| formula | system | functional | remark | mean bond length of Cl bound to 1 cation (at the polarization's negative face) [Å] | mean Bader charge of Cl bound to 1 cation (at the polarization's negative face) [e] | mean bond length of Cl bound to 2 cations (at the polarization's negative face) [Å] | mean Bader charge of Cl bound to 2 cations (at the polarization's negative face) [e] | mean bond length of O bound to 3 cations (at the polarization's negative face) [Å] | mean Bader charge of O bound to 3 cations (at the polarization's negative face) [e] |
|---|---|---|---|---|---|---|---|---|---|
| polar o-phase (Pca21) Hf₀.₅Zr₀.₅O₂ (101) film with 8 layers of metal ions and vacuum on both sides | spontaneous polarization along c, Hf/Zr/Hf/Zr plane sequence, top and bottom surfaces each with 3 HCl added per 37 Å² | r²SCAN+rVV10 | not checked against measurements; it may have no barrier to the lower form; only metastable | 2.47 | -0.66 | 2.59 | -0.67 | 2.10 | -1.30 |